Computed values

RPBE//rev-vdW-DF2 gives dissociation of adsorbed CuI into Cu and I on the Al-terminated (001) surface of θ-CuAl₂ at a C₂H₅ precoverage of 6.2 nm⁻² (1.46 nm² surface supercell) (remark: the surface itself rearranges; the layer rearranges into a lower form than its reference; an adsorbed atom has sunk below the surface; the layer has a lower arrangement that the search missed; the barrier may be too high, as the path starts above the reactants' lowest state; the saddle has no imaginary mode on a rigid slab) an E_a of the reverse step, with the products adsorbed apart as the reference of 0.70 eV. binary-encounter-Bethe (BEB) theory on G0W0 levels//ωB97X-D3(BJ) gives gaseous Ti(OMe)3(SMe) (name: (methanethiolato)trimethoxotitanium) (remark: not checked against measurements) a total electron-impact ionization cross section at 70 eV of 25.9 Å², a total electron-impact ionization cross section at 100 eV of 25.4 Å², a total electron-impact ionization cross section at 200 eV of 20.4 Å², a total electron-impact ionization cross section at 500 eV of 12.1 Å² and a total electron-impact ionization cross section at 1000 eV of 7.40 Å². DD-RSH-CAM predicts that interstitial Pd in rhombohedral Sb2Te3 (R-3m) has a d_min(Pd–Te), q = 0 of 2.84 Å. DFT (r2SCAN) gives interstitial hydrogen near the interface of a HfO₂ layer on In-terminated InP(001) (0.5 Å into the amorphous HfO2 from interface 2, the lower cation-terminated (001) face of InP against HfO2, bonded to 1 H at charge +1, bonded to 1 Hf + 1 In at charge -1, Fermi level at the VBM of InP, against H2 molecules) (remark: one site in one model; not checked against measurements) a ΔH_f (q = -1) of 1.64 eV.